First-principles data

K3TlMn2Cl9 (potassium thallium manganese chloride) in P-3m1 by DFT-HSE06 → computed bandgap 0.3 eV
C6H6Cl2CuN4 in P2_1 by DFT-HSE06 → computed bandgap 2.9 eV
intermetallic V5Rh4Pd in P4/mmm by DFT-r2SCAN → computed bandgap 0.0 eV
C2H2Cl2N2PbS2 in P2_12_12_1 by r2SCAN+rVV10 → computed bandgap 3.0 eV
LaY2Sb2 (lanthanum yttrium antimonide) in P4/mbm by r2SCAN+rVV10 → computed bandgap 0.0 eV
K2Au2PaTe4 (potassium gold protactinium telluride) in C2/m by DFT-HSE06 → computed bandgap 1.4 eV
LiTi(CO3)(PO4) in P2_1 by DFT-HSE06 → computed bandgap 4.7 eV
CaV4O8 (calcium vanadium oxide) in C2/m by DFT-HSE06 → computed bandgap 0.6 eV